crystal	space group	functional	shear modulus [GPa]	Young's modulus [GPa]
Tl3AlF6	R-3	r2SCAN+rVV10	5	15
MnCo3B4	Pmm2	r2SCAN	162	402
YGe2	Cmcm	r2SCAN	49	121
Tl2BaCl4	I-42d	r2SCAN+rVV10	12	31
HgHfF6	R-3	r2SCAN+rVV10	11	28
MgMnAlO4	Imma	r2SCAN+U	73	193
Tl2HgSnSe4	C222	r2SCAN+rVV10	13	36
KLi2Gd2As3	P-6m2	r2SCAN	29.4	72
Li5AuBi2	I-42d	r2SCAN+rVV10	17.7	45.5
cubic K2LiAlF6	-	r2SCAN	31.8	81
CaCuSb	P63/mmc	r2SCAN	39	96
CrRuOs	Ama2	r2SCAN	144	364
Cu3Au-type Pt3Sn	-	PBE	57	157
KRuIrSb2	P4/nmm	r2SCAN	21	54
FeOs2O6	P42/mnm	r2SCAN+U	86.8	233
NaTaWS4	Pmma	r2SCAN	39.5	98